{"compound": "isolated Ir adatom on Au(111) at an A step (square microfacet)", "method": "transition-state theory on PBEsol with r2SCAN+rVV10's prefactor", "remark": "the same calculation in r2SCAN+rVV10 missed its lab check on barriers; the adatom is metastable, as it's lower once it enters or rearranges the surface; the prefactor is assumed, and may be tenfold off", "on-terrace surface-diffusion hopping rate per path at 25 °C [s⁻¹]": 5.9e+08, "on-terrace surface-diffusion hopping rate per path at 100 °C [s⁻¹]": 3.3e+09, "on-terrace surface-diffusion hopping rate per path at 250 °C [s⁻¹]": 2.3e+10, "on-terrace surface-diffusion hopping rate per path at 400 °C [s⁻¹]": 7e+10}
{"compound": "a single Zn adatom at an A step (with a square microfacet) of Zn(0001)", "method": "transition-state theory on PBEsol with r2SCAN+rVV10's prefactor", "remark": "the same calculation in r2SCAN+rVV10 missed its lab check on barriers; only a scale, as the barrier is under 3 kT", "on-terrace surface-diffusion hopping rate per path at 25 °C [s⁻¹]": 4.6e+11, "on-terrace surface-diffusion hopping rate per path at 100 °C [s⁻¹]": 5.1e+11, "on-terrace surface-diffusion hopping rate per path at 250 °C [s⁻¹]": 5.8e+11, "on-terrace surface-diffusion hopping rate per path at 400 °C [s⁻¹]": 6.2e+11}
{"compound": "single Pd adatom at a triangular-microfacet step edge (B step) on the (111) face of Rh", "method": "transition-state theory on PBEsol", "remark": "the same calculation in r2SCAN+rVV10 missed its lab check on barriers", "on-terrace surface-diffusion hopping rate per path at 25 °C [s⁻¹]": 5.4e+09, "on-terrace surface-diffusion hopping rate per path at 100 °C [s⁻¹]": 1.7e+10, "on-terrace surface-diffusion hopping rate per path at 250 °C [s⁻¹]": 6.4e+10}
{"compound": "single Mg adatom at a close-packed step on vicinal Nb(110)", "method": "transition-state theory on r2SCAN+rVV10 with PBEsol's prefactor", "remark": "this method missed its lab check on barriers; the program warned about an electronic state; the slab's magnetism may be an artefact; only a scale, as the barrier is under 3 kT", "on-terrace surface-diffusion hopping rate per path at 100 °C [s⁻¹]": 1.2e+11, "on-terrace surface-diffusion hopping rate per path at 250 °C [s⁻¹]": 2.6e+11, "on-terrace surface-diffusion hopping rate per path at 400 °C [s⁻¹]": 3.9e+11}
{"compound": "single Au adatom at a close-packed step on vicinal V(110)", "method": "transition-state theory on PBEsol", "remark": "the same calculation in r2SCAN+rVV10 missed its lab check on barriers", "on-terrace surface-diffusion hopping rate per path at 25 °C [s⁻¹]": 4.1e+06, "on-terrace surface-diffusion hopping rate per path at 100 °C [s⁻¹]": 5e+07, "on-terrace surface-diffusion hopping rate per path at 250 °C [s⁻¹]": 8.7e+08, "on-terrace surface-diffusion hopping rate per path at 400 °C [s⁻¹]": 4.2e+09}
{"compound": "Hf/Hf(0001), single adatom at an A-type step", "method": "transition-state theory on r2SCAN+rVV10 with PBEsol's prefactor", "remark": "this method missed its lab check on barriers; the slab's magnetism may be an artefact; only a scale, as the barrier is under 3 kT", "on-terrace surface-diffusion hopping rate per path at 25 °C [s⁻¹]": 1e+11, "on-terrace surface-diffusion hopping rate per path at 100 °C [s⁻¹]": 1.6e+11, "on-terrace surface-diffusion hopping rate per path at 250 °C [s⁻¹]": 2.7e+11, "on-terrace surface-diffusion hopping rate per path at 400 °C [s⁻¹]": 3.6e+11}
{"compound": "single Co adatom at a close-packed step of fcc Co(100)", "method": "transition-state theory on r2SCAN+rVV10 with RPBE's prefactor", "remark": "this method missed its lab check on barriers", "on-terrace surface-diffusion hopping rate per path at 25 °C [s⁻¹]": 67, "on-terrace surface-diffusion hopping rate per path at 100 °C [s⁻¹]": 9500, "on-terrace surface-diffusion hopping rate per path at 250 °C [s⁻¹]": 2.7e+06, "on-terrace surface-diffusion hopping rate per path at 400 °C [s⁻¹]": 6.2e+07}
{"compound": "isolated Mg adatom on Pt(111) at an A step (square microfacet)", "method": "transition-state theory on r2SCAN+rVV10 with PBEsol's prefactor", "remark": "this method missed its lab check on barriers; the slab's magnetism may be an artefact; only a scale, as the barrier is under 3 kT", "on-terrace surface-diffusion hopping rate per path at 250 °C [s⁻¹]": 1.7e+11, "on-terrace surface-diffusion hopping rate per path at 400 °C [s⁻¹]": 3.3e+11}
{"compound": "single Pt adatom at a close-packed step on vicinal W(110)", "method": "transition-state theory on PBEsol with r2SCAN+rVV10's prefactor", "remark": "the same calculation in r2SCAN+rVV10 missed its lab check on barriers", "on-terrace surface-diffusion hopping rate per path at 25 °C [s⁻¹]": 5.5, "on-terrace surface-diffusion hopping rate per path at 100 °C [s⁻¹]": 970, "on-terrace surface-diffusion hopping rate per path at 250 °C [s⁻¹]": 350000, "on-terrace surface-diffusion hopping rate per path at 400 °C [s⁻¹]": 9.2e+06}
{"compound": "a single Mo adatom at an A step (with a square microfacet) of Re(0001)", "method": "transition-state theory on r2SCAN+rVV10", "remark": "this method missed its lab check on barriers", "on-terrace surface-diffusion hopping rate per path at 25 °C [s⁻¹]": 31000, "on-terrace surface-diffusion hopping rate per path at 100 °C [s⁻¹]": 1.3e+06, "on-terrace surface-diffusion hopping rate per path at 250 °C [s⁻¹]": 8.6e+07, "on-terrace surface-diffusion hopping rate per path at 400 °C [s⁻¹]": 8.9e+08}
{"compound": "a single Zn adatom at a B step (with a triangular microfacet) of Pd(111)", "method": "transition-state theory on RPBE with PBEsol's prefactor", "remark": "the same calculation in r2SCAN+rVV10 missed its lab check on barriers; the slab's magnetism may be an artefact", "on-terrace surface-diffusion hopping rate per path at 25 °C [s⁻¹]": 3.3e+10, "on-terrace surface-diffusion hopping rate per path at 100 °C [s⁻¹]": 7.6e+10}
{"compound": "single Ti adatom at a triangular-microfacet step edge (B step) on the (111) face of Ir", "method": "transition-state theory on PBEsol with r2SCAN+rVV10's prefactor", "remark": "the same calculation in r2SCAN+rVV10 missed its lab check on barriers", "on-terrace surface-diffusion hopping rate per path at 25 °C [s⁻¹]": 1.4e+06, "on-terrace surface-diffusion hopping rate per path at 100 °C [s⁻¹]": 2.7e+07, "on-terrace surface-diffusion hopping rate per path at 250 °C [s⁻¹]": 8e+08, "on-terrace surface-diffusion hopping rate per path at 400 °C [s⁻¹]": 5.2e+09}
{"compound": "a single Cu adatom at an A step (with a square microfacet) of Os(0001)", "method": "transition-state theory on RPBE with r2SCAN+rVV10's prefactor", "remark": "the same calculation in r2SCAN+rVV10 missed its lab check on barriers; only a scale, as the barrier is under 3 kT", "on-terrace surface-diffusion hopping rate per path at 250 °C [s⁻¹]": 1.3e+11, "on-terrace surface-diffusion hopping rate per path at 400 °C [s⁻¹]": 2.5e+11}
{"compound": "single Sn adatom at a triangular-microfacet step edge (B step) on the (0001) face of Ru", "method": "transition-state theory on PBEsol", "remark": "the same calculation in r2SCAN+rVV10 missed its lab check on barriers", "on-terrace surface-diffusion hopping rate per path at 25 °C [s⁻¹]": 9.8e+09, "on-terrace surface-diffusion hopping rate per path at 100 °C [s⁻¹]": 2.7e+10}
{"compound": "a single Cu adatom at a B step (with a triangular microfacet) of Ni(111)", "method": "transition-state theory on RPBE", "remark": "the same calculation in r2SCAN+rVV10 missed its lab check on barriers; only a scale, as the barrier is under 3 kT", "on-terrace surface-diffusion hopping rate per path at 25 °C [s⁻¹]": 1.3e+11, "on-terrace surface-diffusion hopping rate per path at 100 °C [s⁻¹]": 2.2e+11, "on-terrace surface-diffusion hopping rate per path at 250 °C [s⁻¹]": 3.9e+11, "on-terrace surface-diffusion hopping rate per path at 400 °C [s⁻¹]": 5.5e+11}